Calculated properties

| formula | space group | system | functional | defect formation energy [eV] |
|---|---|---|---|---|
| tetragonal Au₃Ag₁₂In | P4/mmm | V_{Ag}[0] (site 5 of 5), 32-atom supercell, referenced to the pure elements | SevenNet-0 (machine-learned potential) | 0.5 |